| Formula | Space group | System | Functional | Total spin magnetic moment of the cell [Bohr magnetons] | Largest local magnetic moment (spin contribution) [Bohr magnetons] |
|---|---|---|---|---|---|
| Y3GaS6 | Cmc2_1 | germanium replacing gallium, 1-in-4 replacement | r2SCAN+rVV10 | 1 | 0.184 |
| Na3POS3 | Cmc2_1 | neutral hydrogen at an interstitial site, periodic cell with 32 atoms | r²SCAN | 1 | 0.128 |